First-principles data

| Formula | Symmetry | Method | Result |
|---|---|---|---|
| La2Co2Zn3 | C2/m | DFT (r2SCAN) | dNN(Co–Co) 2.31 Å; dNN(Co–Zn) 2.44 Å; dNN(Zn–Zn) 2.57 Å; dNN(La–Co) 2.95 Å |
| orthorhombic Rh3Mg2Sb | Cmmm | DFT (r2SCAN) | dNN(Rh–Sb) 2.63 Å; dNN(Mg–Rh) 2.70 Å |
| PuPd6Au | P4/mmm | DFT (r2SCAN) | dNN(Pd–Pd) 2.83 Å; dNN(Pd–Au) 2.84 Å; dNN(Pu–Pd) 2.84 Å |
| Y3SiS2 | P-3m1 | DFT (r2SCAN) | dNN(Y–S) 2.79 Å; dNN(Y–Si) 2.81 Å |
| monoclinic Ru4H3BC12O12 | Cm | r2SCAN+rVV10 | dNN(C–O) 1.14 Å; dNN(H–B) 1.36 Å; dNN(Ru–H) 1.76 Å |
| SrGdCuTe2S | Cmcm | r2SCAN+rVV10 | dNN(Cu–S) 2.44 Å; dNN(Cu–Te) 2.63 Å; dNN(Gd–S) 2.79 Å; dNN(Sr–S) 3.06 Å |
| tetragonal Ga3Co4V | I4/mmm | DFT (r2SCAN) | dNN(Co–Ga) 2.46 Å; dNN(V–Co) 2.46 Å |
| ScNi5Ge2 | Immm | DFT (r2SCAN) | dNN(Ni–Ge) 2.28 Å; dNN(Sc–Ge) 2.82 Å |
| rhombohedral CuIrNi2Sc4 | R-3m | DFT (r2SCAN) | dNN(Sc–Ni) 2.73 Å; dNN(Sc–Ir) 2.75 Å; dNN(Sc–Cu) 2.77 Å |
| Ti2IrS6 | C2/m | r2SCAN+rVV10 | dNN(Ti–S) 2.34 Å; dNN(Ir–S) 2.39 Å |
| monoclinic NaNO | P2_1/c | DFT (r2SCAN) | dNN(N–N) 1.27 Å; dNN(N–O) 1.34 Å; dNN(Na–O) 2.34 Å |
| monoclinic LiAl(SO4)2 (lithium aluminium sulfate) | C2/m | DFT (r2SCAN) | dNN(S–O) 1.43 Å; dNN(Al–O) 1.84 Å; dNN(Li–O) 1.95 Å |
| cubic Ga2Ru3Y5 | I2_13 | DFT (r2SCAN) | dNN(Ru–Ga) 2.57 Å; dNN(Y–Ru) 2.74 Å |
| orthorhombic Al3Pt2NiZr2Hf | Amm2 | DFT (r2SCAN) | dNN(Ni–Al) 2.46 Å; dNN(Pt–Al) 2.72 Å; dNN(Hf–Pt) 2.78 Å; dNN(Zr–Pt) 2.80 Å |
| orthorhombic RuCuLi2F8 | Cmmm | r2SCAN+U | dNN(Cu–F) 1.85 Å; dNN(Ru–F) 1.87 Å; dNN(Li–F) 1.93 Å |
| orthorhombic Rh2LaAs | Cmcm | DFT (r2SCAN) | dNN(Rh–As) 2.43 Å; dNN(La–Rh) 3.04 Å |
| Fr4CmO4 | C2/m | r2SCAN+rVV10 | Cm–O nearest-neighbor distance 2.09 Å; dNN(Fr–O) 2.77 Å |
| monoclinic Bi3CeS6 | P2_1/m | r2SCAN+rVV10 | dNN(Bi–S) 2.65 Å; dNN(Ce–S) 2.90 Å |
| monoclinic Zn4Au2Sr3 | C2/m | DFT (r2SCAN) | dNN(Zn–Zn) 2.57 Å; dNN(Au–Zn) 2.62 Å; dNN(Sr–Au) 3.33 Å |
| orthorhombic GaCo2La6 | Immm | DFT (r2SCAN) | dNN(La–Co) 2.47 Å; dNN(Co–Ga) 2.76 Å; dNN(La–Ga) 3.11 Å |
| orthorhombic Ru5MnTa6 | Immm | DFT (r2SCAN) | dNN(Ta–Mn) 2.65 Å; dNN(Ta–Ru) 2.70 Å |
| Y2Zr4Al3C3 | C2/c | DFT (r2SCAN) | dNN(Zr–C) 2.27 Å; dNN(Y–C) 2.54 Å; dNN(Al–Al) 2.93 Å |
| LiTl3Se2 | C2/m | r2SCAN+rVV10 | dNN(Li–Se) 2.58 Å; dNN(Tl–Se) 2.98 Å |
| cubic RuMn2V | F-43m | DFT (r2SCAN) | dNN(Mn–Mn) 2.61 Å; dNN(V–Ru) 2.61 Å |
| tetragonal InHfSc6 | P4/mmm | DFT (r2SCAN) | dNN(Sc–Hf) 3.20 Å; dNN(Sc–Sc) 3.20 Å; dNN(Sc–In) 3.21 Å |
| triclinic C4H17MnN3O10S | P-1 | r2SCAN+U+rVV10 | dNN(H–O) 0.98 Å; dNN(N–H) 1.01 Å; dNN(H–C) 1.08 Å; dNN(N–C) 1.32 Å; dNN(O–S) 1.48 Å; dNN(Mn–O) 2.13 Å |
| rhombohedral AlCo2La | R-3m | DFT (r2SCAN) | dNN(Co–Al) 2.44 Å; dNN(La–Co) 2.76 Å |
| rhombohedral Mo8Zr3Sc | R3m | DFT (r2SCAN) | dNN(Mo–Mo) 2.68 Å; dNN(Sc–Mo) 3.14 Å; dNN(Zr–Mo) 3.14 Å |
| KCd2RhF8 | P2/m | DFT (r2SCAN) | dNN(Rh–F) 1.98 Å; dNN(Cd–F) 2.20 Å; dNN(K–F) 2.46 Å |
| monoclinic SrCaSiO4 (strontium calcium orthosilicate) | P2_1/m | DFT (r2SCAN) | dNN(Si–O) 1.62 Å; dNN(Ca–O) 2.32 Å; dNN(Sr–O) 2.49 Å |
| rhombohedral ZnAuPt2Sc4 | R-3m | DFT (r2SCAN) | dNN(Sc–Pt) 2.75 Å; dNN(Sc–Au) 2.87 Å; dNN(Sc–Zn) 2.87 Å |
| tetragonal PdMoNbTi | P4mm | DFT (r2SCAN) | dNN(Nb–Mo) 2.72 Å; dNN(Ti–Mo) 2.72 Å; dNN(Ti–Pd) 2.77 Å |